First-principles data

Task: estimate the r²SCAN result for Na₆Ti₁₄N₂₁ (P-3, No. 147).
Answer: shear modulus 96 GPa and Young modulus 238 GPa

Task: estimate the r2SCAN+rVV10 result for a PbSnNb₂S₄(0001) slab (R-3m, No. 166).
Answer: work function 2.6 eV

Task: estimate the r²SCAN result for a Ba₂Mg₂Bi₃(100) slab (C2/m, No. 12) (remark: on (100), C next to Ba, H to Ba, Bi and Mg).
Answer: dissociative chemisorption energy of CH₄ with fragments on neighbouring sites at the r²SCAN level 1.08 eV

Task: estimate the r²SCAN result for KPt₂Ge₅ (I4/mcm, No. 140).
Answer: E_form -0.1 eV/atom